{"compound": "ZnTe", "space_group": "R3m, no. 160", "system": "Cl substitutional on Te, 25% Cl doping, +2% biaxial strain in the (111) plane", "method": "r²SCAN", "remark": "doubtful", "total spin magnetic moment of the cell [Bohr magnetons]": 0.364, "maximum local spin moment [Bohr magnetons]": 0.036}